[LAK on r2SCAN geometries] In-Ga-Zn oxide (amorphous, 1:4:1 metal atomic ratio), O atom (bonded to 1 In and 2 Ga; 3.57 Å from the defect) at an O vacancy (charge +2; the missing O was bonded to 1 In and 2 Ga; nearest metals Ga at 2.1 Å, In at 2.1 Å, Ga at 2.6 Å, Ga at 3.0 Å and In at 3.5 Å) (remark: such values missed their lab check; a learned potential made the glass): ¹⁷O QCC (C_Q) = 4.21 MHz